Compound  Space group  System  Theory  Remark  Result  lab value
hexagonal YCo3B2  P6/mmm  -  PBEsol  -  density of states within about 0.4 eV of the Fermi level 0.597 states/eV per atom  -
tetragonal HfTiZr2O8  P-42m  -  MACE-MPA-0 (machine-learned potential)  -  volume 11.2 Å³/atom  -
tetragonal Ti2Co3Al3  P-4m2  neutral Ti monovacancy (V_Ti) (next to 8 Al and 4 Co), cell size N_atoms = 32  PBE  -  density of states within about 0.4 eV of the Fermi level 0.899 states/eV per atom  -
MgCdS2  -  slab cut parallel to the (11-20) plane, slab thickness ca. 8 Å, Miller indices {110} in the underlying cubic lattice, Se substitution at the outermost S positions  HSE06@PBE  -  calculated band gap 2.96 eV  -
orthorhombic Ga2Al3P2As3  Imm2  (100) face, thickness t = 5.9 Å  PBEsol  doubtful: the gap is so narrow that the bands may be crossed or inverted  calculated band gap 0.14 eV  -
rhombohedral InAlGa2O6  R3  -  PBEsol+D3(BJ)  doubtful: it includes the strain energy of another functional's geometry  energy of mixing from InAl3O6 and InGa3O6 in the R3 structure 5.907 meV/atom  -
trigonal Rb2PtC2  P-3m1  (11-20) face, thickness t = 5.5 Å  r²SCAN  -  surface energy 0.27 J/m2  -
Al4Se3S  P3m1  neutral Se vacancy (site 3 of 3), 32-atom cell  HSE06  -  calculated widest gap near the Fermi level 1.281 eV; calculated gap between filled and empty levels 1.281 eV  -
cubic Ta3Mo5  Im-3m  -  r2SCAN+rVV10  -  calculated band gap 0.00 eV  -
D022 vanadium trialuminide  I4/mmm  neutral Al monovacancy (v_Al) (site 2 of 2), 36-atom cell, V-rich growth conditions  PBE  -  defect formation energy 1.82 eV  -
GaAl2As3  P3m1  (11-20) surface, 4.0 Å film  PBEsol  -  ionization energy 5.52 eV  -
orthorhombic tantalum(V) oxide  Pmmn  (010) face, thickness t = 19.7 Å  revPBE  -  ionization energy 5.31 eV  -
tetragonal HfZrN2  P4/mmm  (110) face, thickness t = 4.6 Å  PBEsol  -  work function 2.93 eV  -
trigonal Cd2SSe  P3m1  -  revPBE+D3(BJ)  -  calculated smallest direct gap 0.787 eV  -
antifluorite K2PtCl6  Fm-3m  -  HSE06@PBE  -  calculated band gap 3.14 eV  -
monoclinic hafnium dioxide  -  (001) face, thickness t = 5.2 Å  HSE06@PBE  -  electron affinity 2.25 eV  HfO2 (phase not stated): electron affinity = 2.7 eV